Calculated properties

Crystal  Symmetry  System  Functional  Remark  Result
Al(N(CH3)2)I adsorbed on Al/Cu-terminated η2-CuAl(001) (axes b < c < a)  -  -  optB88-vdW//rev-vdW-DF2  the same calculation in rev-vdW-DF2 missed its lab check  formation energy (against Al(s), CH4(g), NH3(g), HI(g) and H2(g)) -1.69 eV
amorphous gallium-zinc oxide (1:1 Ga:Zn)  -  O atom (bonded to 1 Ga and 2 Zn at 1.86 to 1.96 Å), defect-free quenched configuration #8  HSE06 on r²SCAN geometries  such values missed their lab check; a learned potential made the glass  quadrupole coupling C_Q of ¹⁷O 5.33 MHz
CaF2  Fm-3m  interstitial F next to interstitial H, charge 0, C3v symmetry, local vibrational mode: the highest of 4, mainly a stretch of F-H  r2SCAN  rough, as the stretch pulls hard on its neighbours  harmonic wavenumber 2619 cm-1; harmonic wavenumber (D in place of the defect's H) 1911 cm-1
an O vacancy near the interface of orthorhombic HfO2(100) on amorphous SiO2  -  5.8 Å into the orthorhombic HfO2 from interface 1, at a site bonded to 3 Hf  HSE06  one site in one model; shallow levels aren't counted  stable charge with the Fermi level at the VBM of orthorhombic HfO2 2 e; stable charge with the Fermi level at the CBM of orthorhombic HfO2 -2 e
bare β-Mo2N(001)  -  ordered monolayer of the carboxylic acid C5H10O2 (R-COOH → RCOO* + ½ H2, R = butyl)  r²SCAN+rVV10 on rev-vdW-DF2 geometries  this kind of calculation missed its lab check; r2SCAN+rVV10's magnetism here may be an artefact  packing density with the lowest energy per molecule (out of 3.69 and 5.54) 3.69 molecules/nm²
amorphous phase of InGaZnO4 (270 K/ps quench)  -  O atom (neighbours Ga at 1.87 Å (which has 4 O), Zn at 1.99 Å (5 O), Zn at 2.03 Å (4 O), In at 2.29 Å (5 O)), quenched configuration 8, free of defects, after an energy-lowering rearrangement, broadening width 1 eV, measured ZnO peak used as the energy calibration standard  r²SCAN with a full core hole  not checked against measurements; a learned potential made the glass  peak cross-section of the O K-edge absorption (1st of 4 peaks) 0.86 Mb; peak cross-section of the O K-edge absorption (2nd of 4 peaks) 0.92 Mb; peak cross-section of the O K-edge absorption (3rd of 4 peaks) 0.95 Mb; peak cross-section of the O K-edge absorption (4th of 4 peaks) 0.39 Mb
Ge(111), with one H on each top Ge atom  -  etch step (*Ge)SiI3 → *GeI + SiI2(g) (SiI2 leaving), 1.25 nm² cell  transition-state theory on HSE06-D3(BJ)//r²SCAN+rVV10 with a ωB97M-V cluster correction  r2SCAN+rVV10 missed its lab check on barriers; the products lie above the transition state  log10 of the rate constant of crossing the barrier in s⁻¹ (25 °C) -13.0; log10 of the rate constant of crossing the barrier in s⁻¹ (250 °C) -1.8; log10 of the rate constant of crossing the barrier in s⁻¹ (600 °C) 4.2
interstitial H near the interface of Al2O3 on Si(001)  -  0.5 Å into the amorphous Al2O3 from interface 1, the upper (001) face of Si against Al2O3, bonded to 1 O at charge +1, bonded to 1 Al at charge -1  HSE06  one site in one model; its rebonding leaves an atom further out short of a bond  net spin moment (charge state 0) 1 μB; length of the H atom's shortest bond, to Si (charge state 0) 1.483 Å; intrinsic atomic orbital (IAO) charge of the H atom (charge state 0) -0.13 e; largest Hirshfeld spin of one atom, on Si (charge state 0) 0.51 μB
InAl3As4  P-43m  Zn on Al's site, an ordered alloy, with the pure elements as reservoirs  rev-vdW-DF2 with HSE06 band edges  not checked against measurements  formation energy with Fermi level in mid gap 0.65 eV; most stable charge with Fermi level in mid gap -1 e
ordered Hf0.5Zr0.5O2  Pc  Y-for-Zr substitution paired with H at an interstitial site (Y_Zr–H_i), net spin moment: 1 μB for charge -1, 0 μB for charge -2, metastable defect configuration for charge -2  HISS  one charge is never the lowest (negative U); such values missed their lab check  relaxation energy (charge -1, from the geometry of charge -2) 2.37 eV
Al2SiO5 (amorphous)  -  reaction Al-O + HBr → Al-Br + H-O of one molecule with one Al-O bond, for cleavage of one 1.92 Å bond chosen for its low transition- and final-state energies, with attack on Al bound to 5 O and the leaving O bridging 3 Al at 124° and 127° to the cleaved bond  r²SCAN+rVV10  this method missed its lab check on reaction energies; a learned potential made the glass; other bonds change too; the search is unsure in glasses with a metal  free energy of reaction (each gas at 1 bar, 25 °C) -0.26 eV; free energy of reaction (each gas at 1 bar, 400 °C) 0.34 eV; free energy of reaction (each gas at 1 bar, 900 °C) 1.12 eV
gaseous W(vtms)(CO)4  -  name: tetracarbonyl(vinyltrimethylsilane)tungsten  binary-encounter-Bethe (BEB) theory on G0W0 levels//ωB97X-D3(BJ)  not checked against measurements  total electron-impact ionization cross section at 50 eV 34.6 Å²; total electron-impact ionization cross section at 70 eV 36.8 Å²; total electron-impact ionization cross section at 100 eV 36.0 Å²; total electron-impact ionization cross section at 200 eV 28.9 Å²; total electron-impact ionization cross section at 500 eV 17.2 Å²; total electron-impact ionization cross section at 1000 eV 10.5 Å²
GaN:As (P6₃mc) with [As] = 6.1×10²⁰ cm⁻³ (1.39% of N sites)  -  non-SOC calculation, ordered array of neutral impurities, host at its undoped r2SCAN lattice constants  TASK on r²SCAN geometries  not checked against measurements  calculated band gap of the undoped host 2.982 eV
gas-phase reaction Ru(acac)2(CO)2 + C6H5OH → Ru(OC6H5)(acac)(CO)2 + Hacac  -  second reactant: a molecular model of a phenolic hydroxyl; surface modeled: an oxidised carbon mask, or a resist; Hacac: acetylacetone (enol), acac: acetylacetonate  ωB97X-D3(BJ)  -  H-O distance (new bond in the second product) 1.01 Å; H-O Mayer bond order (new bond in the second product) 0.86
HfO2 (hafnium(IV) oxide)  Pca21  Si-for-Hf substitution paired with a Ti-for-Hf substitution (SiHf–TiHf), charge -3, spin 3/2, about C1 symmetry, nucleus: Ti with 7 O at 2.19 to 2.40 Å, part of the defect and with the most spin  r²SCAN on HSE06 geometries  not checked against measurements; a state with opposed spins is lower; the ground state is unsure; the electron may be partly the host's own  quadrupole coupling eQVzz/h of ⁴⁷Ti -23.5 MHz
amorphous oxide with a metal composition of In:Ga:Zn = 4:1:1  -  Ga atom (bonded to 4 O at 1.83 to 1.88 Å), defect-free quenched configuration #7  r2SCAN  such values missed their lab check; a learned potential made the glass  quadrupole coupling C_Q of ⁷¹Ga 11.5 MHz; field-gradient asymmetry η 0.29
the reaction CHCCHCHCC* + O* → CCCHCHCC* + OH* on Rh(100)  -  -  r²SCAN+rVV10//rev-vdW-DF2  the same calculation in rev-vdW-DF2 missed its lab check  activation barrier from the separately adsorbed reactants 1.45 eV
Ta_1 on Pd(100)  -  -  transition-state theory on PBEsol  the same calculation in r2SCAN+rVV10 missed its lab check on barriers; the adatom is metastable, as it's lower once it enters or rearranges the surface  rate per path of hopping in the easiest direction (25 °C) 4.2e-23 s⁻¹; rate per path of hopping in the easiest direction (100 °C) 4.3e-16 s⁻¹; rate per path of hopping in the easiest direction (250 °C) 4.2e-08 s⁻¹; rate per path of hopping in the easiest direction (400 °C) 0.0011 s⁻¹
N2O on fluorinated cubic bixbyite In2O3(111) with F_br at 3.4 nm⁻²  -  non-dissociative adsorption, θ = 0.56 nm⁻²  HSE06-D3//r²SCAN+rVV10  not checked against measurements  adsorption energy (negative if bound) -0.42 eV
(0001)-oriented α-Al2O3 with a hydroxylated surface (15.3 bridging OH sites/nm²)  -  band of the rock of CH3 bonded to Si (the 2nd highest in wavenumber of 3 such; 2 modes per cell) at the reacting site before the step O-SiMe3* + Al2Me6 → O-Al2Me5* + SiMe4 (earlier: SiMe3(NMe2) binds at O-H and loses NMe2 as HNMe2), 1.4 nm² supercell  PBEsol  such values missed their lab check in r2SCAN+rVV10  harmonic wavenumber (intensity-weighted mean) 729 cm-1
elementary step SiIOC(CH3)(CHC(CH3)(O))(ads) → SiOC(CH3)(CHC(CH3)(O))(ads) + I(ads) on ScSi(010) with Sc/Si termination, indexed with axes c < a < b  -  -  harmonic transition-state theory on optB88-vdW//rev-vdW-DF2  the same calculation in rev-vdW-DF2 missed its lab check on barriers  log10 of the forward rate constant in s⁻¹ (200 °C) 11.8; log10 of the forward rate constant in s⁻¹ (300 °C) 11.9; log10 of the forward rate constant in s⁻¹ (400 °C) 11.9; log10 of the backward rate constant in s⁻¹ (300 °C, per site at unit coverages) 3.8
monoclinic cobalt monogermanide  C2/m  (100) surface orientation, [010] transport direction, no grain boundaries, purely diffuse surface scattering  r²SCAN + a Boltzmann size-effect model  not checked against measurements; its bulk resistivity comes from a calculation that missed its lab check  square-wire resistivity at 295 K (5 nm wide) 10.9 μΩ cm; square-wire resistivity at 295 K (10 nm wide) 8.50 μΩ cm; square-wire resistivity at 295 K (20 nm wide) 7.29 μΩ cm
C  Fd-3m  Ga on C's site, charge +1, spin 1, about C3v symmetry, nucleus: C with 4 C at 1.53 to 1.54 Å, 3.73 Å from the atom with the most spin, mean of 6 alike  HSE06  probably depends on the cell's size  principal ¹³C hyperfine value (smallest in size) 0.23 MHz; principal ¹³C hyperfine value (middle in size) 0.35 MHz; principal ¹³C hyperfine value (largest in size) 3.14 MHz; core-polarization part of the isotropic ¹³C hyperfine coupling -0.91 MHz
monoclinic zirconium(IV) oxide  -  N-for-O substitution (NO), on O bonded to 3 Zr at 2.09 Å on average, magnetization 1 μB per cell at charge 0 and 0 μB per cell at charge -1, not the lowest-energy form at charge -1  r²SCAN + one-dimensional multiphonon theory with HSE06 coupling  one charge is never the lowest (negative U); other routes probably dominate; such values missed their lab check badly, and real capture can be far faster  direct multiphonon capture cross-section at 300 K (electron capture at charge 0) 3.2e-23 cm²